DFT results

| compound | space group | functional | result |
|---|---|---|---|
| B2RuV2 | #65 | r2SCAN | avg. Bader vol. (V) 8.3 Å^3; avg. Bader vol. (Ru) 16.6 Å^3; avg. Bader vol. (B) 8.1 Å^3 |
| Al4PtY | #63 | r2SCAN | plasma energy ħω_p 4.49 eV; RMS Fermi velocity 6.62 ×10⁵ m/s; electrical resistivity times electron MFP 17.3 ×10⁻¹⁶ Ω m²; smallest intraband plasma frequency 2.81 eV; ωp,max 5.14 eV; electrical resistivity times electron mean free path (ρ·λ) for transport along the best axis 13.5 ×10⁻¹⁶ Ω m² |